| compound | symmetry | system | method | remark | result |
|---|---|---|---|---|---|
| Mo2C | Pbcn | Mo-site Sn (Sn_Mo) | PBEsol on r²SCAN geometries | not checked against measurements | defect formation energy of dissolved Sn, chemical potentials fixed by bulk Sn and bulk Mo 3.10 eV |
| tin interstitial in amorphous SiOCN with 11% hydrogen | - | charge +1, Fermi level at mid-gap, mean over cells' lowest sites | DD-PBE0 on r²SCAN geometries | not checked against measurements; the glass is a bond-switching model | E_sol vs. isolated Sn atom -0.90 eV |